| Crystal | Symmetry | System | Method | Remark | Result | experimental value |
|---|---|---|---|---|---|---|
| YCuSi | P4/nmm, tetragonal | gallium dopant on a silicon site, sublattice concentration 1/8 | PET-MAD-S 1.6 (machine-learned potential) | - | substitution energy 0.39 eV | - |
| Pt₂Au₃Ag₂ | C2/m, monoclinic | (100) surface plane, 9.5 Å thick film | r²SCAN+SOC | - | density of states within about 0.2 eV of the Fermi level 0.456 states/eV per atom | - |
| PdF₃ (palladium(II) hexafluoropalladate(IV)) | P321, trigonal | - | r²SCAN+SOC | doubtful: it includes the strain energy of another functional's geometry | formation energy -1.40 eV per atom | Pd2F6 (R-3): formation enthalpy = -967.4 kJ/mol (298.15 K, fluorine bomb calorimetry) |
| CuZnAs | P6₃mc, hexagonal | - | DFT-PBEsol | - | density of states within about 0.4 eV of the Fermi level 0.118 states/eV per atom; shear modulus (Hill average) 28.47 GPa; Young's modulus (Hill average) 76.51 GPa; elastic constant C11 163.6 GPa; elastic constant C12 89.12 GPa; elastic constant C13 43.20 GPa | - |